First-principles data

| crystal | symmetry | theory | remark | formation energy from the elements [eV/atom] |
|---|---|---|---|---|
| NiCo₂Si₂ | P3m1 | BEEF-vdW | doubtful: it includes the strain energy of another functional's geometry | 0.0 |